Calculated properties

wet-etch step in which aqueous F⁻ together with NH4⁺ breaks the Si-Ge bond of Si(OH)3-GeH3 (cluster model for SiGe), reactants plus 3 explicit H2O, preformed etchant complex conc. 1 M, associative mechanism by ωB97M-V/C-PCM//B3LYP-D4 (remark: this method missed its lab check) => relative Gibbs energy of the pre-reactive complex (25 °C, separated reactants as zero) 8.7 kJ mol⁻¹, ΔG of TS1 for Si-F bond formation at 25 °C with respect to the separate reactants 34.7 kJ mol⁻¹, relative free energy ΔG of the adduct IM1 at 25 °C (separated reactants taken as zero) 21.0 kJ mol⁻¹, Gibbs energy at 25 °C of the second transition state, where the silicon–germanium bond breaks, referenced to infinitely separated reactants 31.2 kJ mol⁻¹, ΔG(separated reactants → Int2) at 25 °C, with the bond cleaved and a new substituent on the central atom 2.9 kJ mol⁻¹, free energy of the H-transfer transition state TS3 relative to the isolated reactants at 25 °C 16.1 kJ mol⁻¹
Si-Si oxidation by ClO⁻(aq) at SiH2-Si (edge of H-passivated Si10 cage, Si(100) cluster model), microsolvated by 3 additional H2O, c(etchant) = 1 mol/L, oxidation in multiple steps by PBE0-D3(BJ)/SMD//B3LYP-D4 (remark: this method missed its lab check) => relative Gibbs energy of the pre-reactive complex (25 °C, separated reactants as zero) 44.1 kJ mol⁻¹, ΔG of TS1 for Si-O bond formation at 25 °C with respect to the separate reactants 47.7 kJ mol⁻¹, ΔG(separated reactants → intermediate adduct) at 25 °C 39.5 kJ mol⁻¹, Gibbs energy of the second transition state relative to the separated reactants (Si-O forms, Si-Si breaks and O-Cl breaks, 25 °C) 52.8 kJ/mol, G_rel of the product complex (25 °C, reference: infinitely separated reactants) -390.5 kJ mol⁻¹
Si-Si scission by HF2⁻(aq) (Si model cluster: SiH(SiH3)2-SiH3), 6 additional explicit water molecules, 1 M etchant, associative mechanism by PBE0-D3(BJ)/SMD//B3LYP-D4 (remark: this method missed its lab check) => relative Gibbs energy of the pre-reactive complex (25 °C, separated reactants as zero) 33.8 kJ mol⁻¹, ΔG of TS1 for Si-F bond formation at 25 °C with respect to the separate reactants 83.0 kJ mol⁻¹, relative free energy ΔG of the adduct IM1 at 25 °C (separated reactants taken as zero) 70.6 kJ mol⁻¹, ΔG(separated reactants → Int2) at 25 °C, with the bond cleaved and a new substituent on the central atom 120.6 kJ mol⁻¹, G(TS3, 2 H transfers) − ΣG(isolated reactants) at 25 °C 128.9 kJ mol⁻¹, G_rel of the product complex (25 °C, reference: infinitely separated reactants) -10.6 kJ mol⁻¹
In–N oxidation by H2O2(aq) in InN modeled as the InCl2(H2O)-NH2 cluster, microsolvated by 3 additional H2O, c(etchant) = 1 mol/L, oxidation in multiple steps by ωB97M-V/SMD//B3LYP-D4 (remark: this method missed its lab check; includes the metal's uptake of water; the metal may hold too few waters) => relative Gibbs energy of the pre-reactive complex (25 °C, separated reactants as zero) -8.5 kJ mol⁻¹, activation free energy ΔG‡ from the isolated reactants to TS1 at 25 °C (H transfer with formation of the In-O bond) 31.8 kJ mol⁻¹
rupture of the B–O bond of B(OH)2-OSi(OH)3 (a molecular model of borosilicate glass) by the HF2⁻ anion in water, no further explicit solvent waters, etchant at 1 M, associative pathway by r2SCAN-D4/SMD//B3LYP-D4 (remark: this method missed its lab check; with so few waters the separated reactants lie too high, so the etchant seems too reactive) => relative Gibbs energy of the pre-reactive complex (25 °C, separated reactants as zero) -19.7 kJ mol⁻¹, activation free energy ΔG‡ from the isolated reactants to TS1 at 25 °C (H transfer with formation of the B-F bond) 14.3 kJ mol⁻¹, ΔG(separated reactants → intermediate adduct) at 25 °C -17.8 kJ mol⁻¹, free-energy change from the separated reactants to the second transition state (B–O bond scission accompanied by hydrogen transfer) at 25 °C 37.3 kJ mol⁻¹, G_rel of the product complex (25 °C, reference: infinitely separated reactants) -33.3 kJ mol⁻¹
cleavage of the Si-H bond of SiH2(CH3)-H (a cluster model of hydrogen-rich SiC or SiCO) by HF2⁻ in aqueous solution, 3 additional explicit water molecules, 1 M etchant, associative mechanism by PBE0-D3(BJ)/SMD//B3LYP-D4 (remark: this method missed its lab check) => relative Gibbs energy of the pre-reactive complex (25 °C, separated reactants as zero) 27.6 kJ mol⁻¹, ΔG of TS1 for Si-F bond formation at 25 °C with respect to the separate reactants 83.7 kJ mol⁻¹, ΔG(separated reactants → intermediate adduct) at 25 °C 78.1 kJ mol⁻¹, G_rel of the product complex (25 °C, reference: infinitely separated reactants) -38.2 kJ mol⁻¹
aqueous acid hydrolysis with H3O⁺ of the Al–O bond of Al(OH)2(H2O)–OSi(OH)3 (cluster model of Al silicate), 1 M etchant, +3 explicit H2O, hydrolytic cleavage by ωB97M-V/C-PCM//B3LYP-D4 (remark: this method missed its lab check; includes the metal's uptake of water; the metal may hold too few waters; forms with a further bridge, which can be much lower, were left out) => relative Gibbs energy of the pre-reactive complex (25 °C, separated reactants as zero) -38.5 kJ mol⁻¹, G_rel of the product complex (25 °C, reference: infinitely separated reactants) -4.0 kJ mol⁻¹
Si–C cleavage reaction Si(OH)2F–CH3 + H2O in aqueous solution (ethylenediamine-assisted, cluster model of low-k OSG), 3 additional explicit water molecules, 1 M etchant, associative mechanism by ωB97M-V/SMD//B3LYP-D4 (remark: this method missed its lab check) => relative Gibbs energy of the pre-reactive complex (25 °C, separated reactants as zero) 2.6 kJ mol⁻¹, Gibbs free energy of the first transition state (Si-O bond formation and 2 H transfers) relative to the separated reactants at 25 °C 48.0 kJ mol⁻¹, ΔG(separated reactants → intermediate adduct) at 25 °C 27.4 kJ mol⁻¹, second transition-state free energy at 25 °C for silicon–carbon bond cleavage with 2 hydrogen transfers, referenced to infinitely separated reactants 132.0 kJ mol⁻¹, G_rel of the product complex (25 °C, reference: infinitely separated reactants) -89.8 kJ mol⁻¹
the aqueous cleavage of the B-O bond of BF2-OSi(OH)3 (a cluster model of borosilicate glass) by H2PO4⁻, 3 further explicit waters, etchant at 1 mol/L, associative path by ωB97M-V/C-PCM//B3LYP-D4 (remark: this method missed its lab check) => relative Gibbs energy of the pre-reactive complex (25 °C, separated reactants as zero) -11.4 kJ mol⁻¹, ΔG(separated reactants → intermediate adduct) at 25 °C -68.7 kJ mol⁻¹, G_rel of the product complex (25 °C, reference: infinitely separated reactants) -67.1 kJ mol⁻¹
the aqueous cleavage of the Al-O bond of Al(OH)F(H2O)-OAl(OH)2(H2O) (a cluster model of Al2O3) by water, 3 further explicit waters, in pure water, hydrolysis by PBE0-D3(BJ)/SMD//B3LYP-D4 (remark: this method missed its lab check; includes the metal's uptake of water; the metal may hold too few waters; forms with a further bridge, which can be much lower, were left out) => relative Gibbs energy of the pre-reactive complex (25 °C, separated reactants as zero) -17.9 kJ mol⁻¹, G_rel of the product complex (25 °C, reference: infinitely separated reactants) -5.4 kJ mol⁻¹
NH3-facilitated reaction of water with SiF3-SiH3 (a silicon cluster model) that breaks the Si–Si bond in aqueous solution, 3 additional explicit water molecules, 1 M etchant, associative mechanism by LC-ωPBE-D3(BJ)/SMD//B3LYP-D4 (remark: this method missed its lab check) => relative Gibbs energy of the pre-reactive complex (25 °C, separated reactants as zero) 29.0 kJ mol⁻¹, Gibbs free energy of the first transition state (Si-O bond formation and 2 H transfers) relative to the separated reactants at 25 °C 31.4 kJ mol⁻¹, relative free energy ΔG of the adduct IM1 at 25 °C (separated reactants taken as zero) -32.8 kJ mol⁻¹, relative Gibbs energy of TS2 (Si-Si cleavage, 25 °C, separated reactants = 0) 58.3 kJ mol⁻¹, ΔG(separated reactants → Int2) at 25 °C, with the bond cleaved and a new substituent on the central atom 43.9 kJ mol⁻¹, G(TS3, 2 H transfers) − ΣG(isolated reactants) at 25 °C 42.1 kJ mol⁻¹
Si(OH)3-NHSi(OH)3 + 2 HF reaction in water (Si–N cleavage, silicon nitride cluster model), reactants plus 3 explicit H2O, preformed etchant complex conc. 1 M, associative mechanism by ωB97M-V/SMD//B3LYP-D4 (remark: this method missed its lab check) => relative Gibbs energy of the pre-reactive complex (25 °C, separated reactants as zero) 15.9 kJ mol⁻¹, Gibbs free energy of the first transition state (Si-F bond formation and 2 H transfers) relative to the separated reactants at 25 °C 35.8 kJ mol⁻¹, ΔG(separated reactants → intermediate adduct) at 25 °C -14.2 kJ mol⁻¹, Gibbs energy at 25 °C of the second transition state, where the silicon–nitrogen bond breaks, referenced to infinitely separated reactants 1.3 kJ mol⁻¹, G_rel of the product complex (25 °C, reference: infinitely separated reactants) -55.3 kJ mol⁻¹
the aqueous cleavage of the Sn-O bond of SnF3-OSn(OH)3 (a cluster model of SnO2) by HF2⁻, 3 further explicit waters, etchant at 1 mol/L, a path on which the metal first binds the new group by PBE0-D3(BJ)/SMD//B3LYP-D4 (remark: this method missed its lab check; includes the metal's uptake of water; the metal may hold too few waters; forms with a further bridge, which can be much lower, were left out) => relative Gibbs energy of the pre-reactive complex (25 °C, separated reactants as zero) -153.2 kJ mol⁻¹, activation free energy ΔG‡ from the isolated reactants to TS1 at 25 °C (H transfer with formation of the Sn-F bond) -103.3 kJ mol⁻¹, ΔG(INT1) at 25 °C relative to separated reactants (scissile bond intact, incoming non-water ligand coordinated to the metal) -182.4 kJ mol⁻¹, Gibbs energy of the second transition state relative to the separated reactants (Sn-F forms, Sn-O breaks and H transfer, 25 °C) -101.8 kJ/mol, Gibbs energy of the 2nd intermediate with respect to the infinitely separated reactants at 25 °C (bond retained, new group other than water coordinated to the metal) -195.1 kJ mol⁻¹, G_rel of the 3rd TS (Sn-O bond-breaking step, T = 25 °C, zero at isolated reactants) -108.5 kJ mol⁻¹
aqueous acid hydrolysis with H3O⁺ of the Hf–O bond of Hf(OSiH3)2(OH)–OSiH3 (cluster model of Hf silicate), 1 M etchant, +3 explicit H2O, hydrolytic cleavage by r2SCAN-D4/SMD//B3LYP-D4 (remark: this method missed its lab check; includes the metal's uptake of water; the metal may hold too few waters; forms with a further bridge, which can be much lower, were left out) => relative Gibbs energy of the pre-reactive complex (25 °C, separated reactants as zero) -59.8 kJ mol⁻¹, ΔGTS relative to the free reactants for Hf–O bond scission at 25 °C 0.0 kJ mol⁻¹, G_rel of the product complex (25 °C, reference: infinitely separated reactants) -23.6 kJ mol⁻¹
wet-etch step in which the Ge-O bond of the SiGe oxide model Ge(OH)3-OSiH3 is acid-hydrolyzed with aqueous H3O⁺, no further explicit solvent waters, etchant at 1 M, associative pathway by DLPNO-CCSD(T)/CBS//B3LYP-D4 plus ωB97M-V/SMD solvation (remark: this method missed its lab check; with so few waters the separated reactants lie too high, so the etchant seems too reactive) => relative Gibbs energy of the pre-reactive complex (25 °C, separated reactants as zero) 1.9 kJ mol⁻¹, activation free energy ΔG‡ from the isolated reactants to TS1 at 25 °C (H transfer with formation of the Ge-O bond) 59.6 kJ mol⁻¹, ΔG(separated reactants → intermediate adduct) at 25 °C 21.2 kJ mol⁻¹, G_rel of the product complex (25 °C, reference: infinitely separated reactants) 22.7 kJ mol⁻¹
cleavage of the Ge–Si bond by HF in water for the GeH2(SiH3)-SiH3 cluster model of SiGe, 4 additional explicit water molecules, 1 M etchant, direct pathway without adduct formation by ωB97M-V/SMD//B3LYP-D4 (remark: this method missed its lab check) => relative Gibbs energy of the pre-reactive complex (25 °C, separated reactants as zero) 29.5 kJ mol⁻¹, ΔG(25 °C) for separated reactants → TS (Ge–Si cleavage with Ge–F formation and 4 H transfers) 172.1 kJ mol⁻¹, G_rel of the product complex (25 °C, reference: infinitely separated reactants) 17.2 kJ mol⁻¹
reaction of F⁻ and NH4⁺ with GeH(GeH3)(OH)-GeH3 in water breaking the Ge-Ge bond (cluster model of Ge), explicit solvation by 3 extra waters, 1 molar etchant in preassociated form, direct channel, not via an adduct by ωB97M-V/C-PCM//B3LYP-D4 (remark: this method missed its lab check) => relative Gibbs energy of the pre-reactive complex (25 °C, separated reactants as zero) 26.5 kJ mol⁻¹, free energy of TS1 (forming Ge-F, breaking Ge-Ge) relative to isolated reactants at 25 °C 106.0 kJ mol⁻¹, Gibbs energy of the first intermediate relative to the separated reactants, with the bond broken and a new group on the center, 25 °C 106.2 kJ mol⁻¹, ΔG(separated reactants → Int2) at 25 °C, with the bond cleaved and a new substituent on the central atom 113.8 kJ mol⁻¹, free energy of the H-transfer transition state TS3 relative to the isolated reactants at 25 °C 127.3 kJ mol⁻¹, G_rel of the product complex (25 °C, reference: infinitely separated reactants) 39.1 kJ mol⁻¹
oxidation of the Si-Si bond in the silicon cluster model SiF3-SiH3 by aqueous H2O2/HF, stepwise oxidation by 1 molar preassociated etchant with 3 added explicit waters by ωB97M-V/C-PCM//B3LYP-D4 (remark: this method missed its lab check) => relative Gibbs energy of the pre-reactive complex (25 °C, separated reactants as zero) 30.2 kJ mol⁻¹, Gibbs free energy of the first transition state (Si-O bond formation and 2 H transfers) relative to the separated reactants at 25 °C 44.3 kJ mol⁻¹, ΔG(separated reactants → intermediate adduct) at 25 °C 44.5 kJ mol⁻¹, Gibbs energy of the second transition state relative to the separated reactants (2 Si-O bonds form, Si-Si breaks, O-O breaks and H transfer, 25 °C) 76.3 kJ/mol, G_rel of the product complex (25 °C, reference: infinitely separated reactants) -542.9 kJ mol⁻¹
breaking of the Si-O bond in a cluster model of SiO2, SiF3-OSiH3, on reaction with OH⁻ in the aqueous phase, 2 additional explicit water molecules, 1 M etchant, associative mechanism by LC-ωPBE-D3(BJ)/SMD//B3LYP-D4 (remark: this method missed its lab check) => relative Gibbs energy of the pre-reactive complex (25 °C, separated reactants as zero) 33.8 kJ mol⁻¹, relative free energy ΔG of the adduct IM1 at 25 °C (separated reactants taken as zero) -86.0 kJ mol⁻¹, free energy of the second transition state (formation of the Si–O bond) relative to the isolated reactants at 25 °C -52.9 kJ mol⁻¹, G(INT2, adduct) − G(separated reactants) at 25 °C -53.6 kJ mol⁻¹, TS3 free energy relative to infinitely separated reactants (Si–O scission with 2 H transfers, T = 25 °C) -18.8 kJ mol⁻¹, G_rel of the product complex (25 °C, reference: infinitely separated reactants) -84.3 kJ mol⁻¹
Ti–O bond cleavage by HCl in the titanium silicate cluster model Ti(OSiH3)2(OH)-OSiH3 in aqueous solution, route starting with metal binding of the new group, in 1 M pre-associated etchant with 3 extra explicit solvent waters by PBE0-D3(BJ)/SMD//B3LYP-D4 (remark: this method missed its lab check; includes the metal's uptake of water; the metal may hold too few waters; forms with a further bridge, which can be much lower, were left out) => relative Gibbs energy of the pre-reactive complex (25 °C, separated reactants as zero) -11.7 kJ mol⁻¹, ΔG of TS1 for Ti-Cl bond formation at 25 °C with respect to the separate reactants 36.5 kJ mol⁻¹, G_rel of the intermediate after coordination of a new non-water ligand to the metal and before bond cleavage (25 °C, reference: separated reactants) 14.6 kJ mol⁻¹, Gibbs energy at 25 °C of the second transition state, where the titanium–oxygen bond breaks, referenced to infinitely separated reactants 36.7 kJ mol⁻¹, G_rel of the product complex (25 °C, reference: infinitely separated reactants) 18.2 kJ mol⁻¹
aqueous-phase reaction in which the ClO⁻ anion oxidizes the Si-H bond of a Si(SiH3)F2-H cluster used to model silicon, microsolvated by 3 additional H2O, c(etchant) = 1 mol/L, oxidation in multiple steps by r2SCAN-D4/SMD//B3LYP-D4 (remark: this method missed its lab check) => relative Gibbs energy of the pre-reactive complex (25 °C, separated reactants as zero) 26.2 kJ mol⁻¹, ΔG(separated reactants → intermediate adduct) at 25 °C -21.9 kJ mol⁻¹, Gibbs energy of TS II relative to the separated reactants, H–O bond formation, Si–H bond cleavage and O–Cl bond cleavage, 25 °C -7.1 kJ mol⁻¹, G_rel of the product complex (25 °C, reference: infinitely separated reactants) -419.6 kJ mol⁻¹
Ge–H bond of Ge(GeH3)3–H, a germanium cluster model, cleaved by OH⁻ with N(CH3)4⁺ in water, explicit solvation by 3 extra waters, 1 molar etchant in preassociated form, direct channel, not via an adduct by ωB97M-V/SMD//B3LYP-D4 (remark: this method missed its lab check) => relative Gibbs energy of the pre-reactive complex (25 °C, separated reactants as zero) 19.9 kJ mol⁻¹, relative free energy of the post-cleavage intermediate carrying a new group on its center (25 °C, sum of isolated reactants set to zero) 111.3 kJ mol⁻¹, Gibbs energy ΔG of transition state 2 (transfer of hydrogen) relative to the infinitely separated reactants at 25 °C 113.8 kJ mol⁻¹, G_rel of the product complex (25 °C, reference: infinitely separated reactants) 13.7 kJ mol⁻¹
the aqueous cleavage of the Al-N bond of AlF2(H2O)-NHAl(OH)2(H2O) (a cluster model of AlN) by acid hydrolysis with H3O⁺, 3 further explicit waters, etchant at 1 mol/L, hydrolysis by ωB97M-V/C-PCM//B3LYP-D4 (remark: this method missed its lab check; includes the metal's uptake of water; the metal may hold too few waters; forms with a further bridge, which can be much lower, were left out) => relative Gibbs energy of the pre-reactive complex (25 °C, separated reactants as zero) -41.4 kJ mol⁻¹, ΔGTS relative to the free reactants for Al–N bond scission at 25 °C 11.3 kJ mol⁻¹, G_rel of the product complex (25 °C, reference: infinitely separated reactants) -103.0 kJ mol⁻¹
cleavage of the Y–O bond by H3PO4 in water for the Y(OH)F(H2O)-OY(OH)2(H2O) cluster model of Y2O3, explicit solvation by 3 further H2O, 1 mol dm⁻³ etchant, mechanism in which the metal first coordinates the new ligand by r2SCAN-D4/SMD//B3LYP-D4 (remark: this method missed its lab check; includes the metal's uptake of water; the metal may hold too few waters; forms with a further bridge, which can be much lower, were left out) => relative Gibbs energy of the pre-reactive complex (25 °C, separated reactants as zero) -146.6 kJ mol⁻¹, ΔG of TS1 for Y-O bond formation at 25 °C with respect to the separate reactants -138.8 kJ mol⁻¹, ΔG(INT1) at 25 °C relative to separated reactants (scissile bond intact, incoming non-water ligand coordinated to the metal) -174.5 kJ mol⁻¹, free energy of the second transition state (formation of the Y–O bond) relative to the isolated reactants at 25 °C -165.4 kJ mol⁻¹
the aqueous cleavage of the Si-C bond of Si(OH)3-CH2SiH3 (a cluster model of SiC or SiCO) by HF with H3O⁺, 3 further explicit waters, etchant at 1 mol/L, its parts already together, dissociative path by PBE0-D3(BJ)/SMD//B3LYP-D4 (remark: this method missed its lab check) => relative Gibbs energy of the pre-reactive complex (25 °C, separated reactants as zero) 14.2 kJ mol⁻¹
the aqueous cleavage of the Ta-O bond of TaO(OH)2-OTaO(OH)2 (a cluster model of Ta2O5) by HF2⁻ with NH4⁺, 3 further explicit waters, etchant at 1 mol/L, its parts already together, a path on which the metal first binds the new group by LC-ωPBE-D3(BJ)/SMD//B3LYP-D4 (remark: this method missed its lab check; includes the metal's uptake of water; the metal may hold too few waters; forms with a further bridge, which can be much lower, were left out) => relative Gibbs energy of the pre-reactive complex (25 °C, separated reactants as zero) -75.1 kJ mol⁻¹, ΔG(INT1) at 25 °C relative to separated reactants (scissile bond intact, incoming non-water ligand coordinated to the metal) -136.3 kJ mol⁻¹, G(TS3, 2 H transfers) − ΣG(isolated reactants) at 25 °C -112.7 kJ mol⁻¹, G_rel of intermediate 3 (bond intact, new non-H2O ligand on metal, zero at separated reactants, 25 °C) -146.1 kJ mol⁻¹, G_rel of the product complex (25 °C, reference: infinitely separated reactants) -135.4 kJ mol⁻¹
the aqueous cleavage of the Si-Si bond of Si(OH)3-Si(SiH3)2GeH3 (a cluster model of SiGe) by HF, 3 further explicit waters, etchant at 1 mol/L, associative path by r2SCAN-D4/SMD//B3LYP-D4 (remark: this method missed its lab check) => relative Gibbs energy of the pre-reactive complex (25 °C, separated reactants as zero) 10.3 kJ mol⁻¹, ΔG of TS1 for Si-F bond formation at 25 °C with respect to the separate reactants 44.9 kJ mol⁻¹, relative free energy ΔG of the adduct IM1 at 25 °C (separated reactants taken as zero) 28.6 kJ mol⁻¹, relative Gibbs energy of TS2 (Si-Si cleavage, 25 °C, separated reactants = 0) 45.5 kJ mol⁻¹, ΔG(separated reactants → Int2) at 25 °C, with the bond cleaved and a new substituent on the central atom 22.7 kJ mol⁻¹, G_rel of the product complex (25 °C, reference: infinitely separated reactants) -94.2 kJ mol⁻¹
Si–F bond cleavage in Si(OH)3-F by OH⁻ in aqueous solution, no further explicit solvent waters, etchant at 1 M, associative pathway by ωB97M-V/C-PCM//B3LYP-D4 (remark: this method missed its lab check; with so few waters the separated reactants lie too high, so the etchant seems too reactive) => relative Gibbs energy of the pre-reactive complex (25 °C, separated reactants as zero) -88.1 kJ mol⁻¹, activation free energy ΔG‡ from the isolated reactants to TS1 at 25 °C (H transfer with formation of the Si-O bond) -35.5 kJ mol⁻¹, ΔG(separated reactants → intermediate adduct) at 25 °C -96.1 kJ mol⁻¹, Gibbs energy at 25 °C of the second transition state, where the silicon–fluorine bond breaks, referenced to infinitely separated reactants -79.1 kJ mol⁻¹, G_rel of the product complex (25 °C, reference: infinitely separated reactants) -94.1 kJ mol⁻¹
the aqueous cleavage of the Si-O bond of Si(OH)2F-OSi(OH)3 (a cluster model of SiO2) by HF, no further explicit waters, etchant at 1 mol/L, associative path by r2SCAN-D4/SMD//B3LYP-D4 (remark: this method missed its lab check) => relative Gibbs energy of the pre-reactive complex (25 °C, separated reactants as zero) -2.9 kJ mol⁻¹, activation free energy ΔG‡ from the isolated reactants to TS1 at 25 °C (H transfer with formation of the Si-F bond) 82.7 kJ mol⁻¹, ΔG(separated reactants → intermediate adduct) at 25 °C -4.2 kJ mol⁻¹, free-energy change from the separated reactants to the second transition state (Si–O bond scission accompanied by hydrogen transfer) at 25 °C 83.1 kJ mol⁻¹, G_rel of the product complex (25 °C, reference: infinitely separated reactants) -14.9 kJ mol⁻¹
the aqueous cleavage of the Si-P bond of Si(OH)3-PH2 (a cluster model of phosphorus-doped silicon) by F⁻, 3 further explicit waters, etchant at 1 mol/L, associative path by ωB97M-V/C-PCM//B3LYP-D4 (remark: this method missed its lab check) => relative Gibbs energy of the pre-reactive complex (25 °C, separated reactants as zero) 2.3 kJ mol⁻¹, ΔG of TS1 for Si-F bond formation at 25 °C with respect to the separate reactants 35.1 kJ mol⁻¹, relative free energy ΔG of the adduct IM1 at 25 °C (separated reactants taken as zero) 18.4 kJ mol⁻¹, Gibbs energy at 25 °C of the second transition state, where the silicon–phosphorus bond breaks, referenced to infinitely separated reactants 22.2 kJ mol⁻¹, ΔG(separated reactants → Int2) at 25 °C, with the bond cleaved and a new substituent on the central atom -6.9 kJ mol⁻¹, free energy of the H-transfer transition state TS3 relative to the isolated reactants at 25 °C 0.8 kJ mol⁻¹
Si-Si bond breaking in SiH(OH)-Si by H2O with H3PO4 assistance, edge site, ten-atom Si cage with H termination, (100)-face cluster model, aqueous, 3 additional explicit water molecules, 1 M etchant, associative mechanism by LC-ωPBE-D3(BJ)/SMD//B3LYP-D4 (remark: this method missed its lab check) => relative Gibbs energy of the pre-reactive complex (25 °C, separated reactants as zero) 7.1 kJ mol⁻¹, relative free energy ΔG of the adduct IM1 at 25 °C (separated reactants taken as zero) 89.8 kJ mol⁻¹, relative Gibbs energy of TS2 (Si-Si cleavage, 25 °C, separated reactants = 0) 111.8 kJ mol⁻¹, ΔG(separated reactants → Int2) at 25 °C, with the bond cleaved and a new substituent on the central atom 92.6 kJ mol⁻¹, G(TS3, 2 H transfers) − ΣG(isolated reactants) at 25 °C 87.7 kJ mol⁻¹, G_rel of the product complex (25 °C, reference: infinitely separated reactants) -39.1 kJ mol⁻¹
the aqueous cleavage of the Al-N bond of Al(NH2)2(NH3)-NHAl(NH2)2(NH3) (a cluster model of AlN) by F⁻, 3 further explicit waters, etchant at 1 mol/L, a path on which the metal first binds the new group by PBE0-D3(BJ)/SMD//B3LYP-D4 (remark: this method missed its lab check; includes the metal's uptake of water; the metal may hold too few waters; forms with a further bridge, which can be much lower, were left out) => relative Gibbs energy of the pre-reactive complex (25 °C, separated reactants as zero) -110.9 kJ mol⁻¹, ΔG of TS1 for Al-F bond formation at 25 °C with respect to the separate reactants -48.6 kJ mol⁻¹, ΔG(INT1) at 25 °C relative to separated reactants (scissile bond intact, incoming non-water ligand coordinated to the metal) -107.8 kJ mol⁻¹, Gibbs energy ΔG of transition state 2 (transfer of hydrogen) relative to the infinitely separated reactants at 25 °C -72.9 kJ mol⁻¹, Gibbs energy of the 2nd intermediate with respect to the infinitely separated reactants at 25 °C (bond retained, new group other than water coordinated to the metal) -93.2 kJ mol⁻¹, G_rel of the 3rd TS (Al-N bond-breaking step, T = 25 °C, zero at isolated reactants) -68.7 kJ mol⁻¹